According to PBEsol ΔSCF on r²SCAN+rVV10 geometries, a surface Ti atom (bonded to 4 N, and to N of the adsorbate; 0.2 Å below the adsorbate-free surface's top heavy atom; one of 2 alike) beside adsorbed atomic N on bare, unpassivated (100) TiN (surface coverage 0.86 nm⁻²) (remark: its lab check passed, but had no case like this; its calibration, in a metal, may not carry over; a bond of the surface opens) has a core-level Ti 2p3/2 binding energy (from the Fermi level, calibrated to one measured line) of 454.65 eV. According to r²SCAN ΔSCF on r²SCAN+rVV10 geometries, a surface Ti atom (bonded to H and 7 Si, and to C of the adsorbate; level with the adsorbate-free surface's top heavy atom) beside intact adsorbed SiMe3(NHSiMe3) on bare C54-TiSi2(001) (coverage 0.64 per nm²) (remark: its lab check passed, but had no case like this; the thin slab distorts; the surface is metastable, as it has a lower form; its calibration, in a metal, may not carry over; a bond of the surface opens) has a core-level Ti 2p3/2 binding energy (from the Fermi level, calibrated to one measured line) of 453.92 eV.